Calculated properties

According to rev-vdW-DF2, neutral W on the Se site in 2H-tungsten diselenide (24-atom supercell at +0.5% (0001) epitaxial strain) has an average outward displacement of the defect's nearest neighbors of -0.115 angstrom and a maximum host-atom displacement Δr_max of 0.115 angstrom.
According to DFT-PBEsol, a neutral vacant S site (next to 2 Mg and 2 Zn) in MgCdZn2S4 (Amm2) (32-atom supercell) has an average outward displacement of the defect's nearest neighbors of -0.265 angstrom and a maximum host-atom displacement Δr_max of 0.381 angstrom.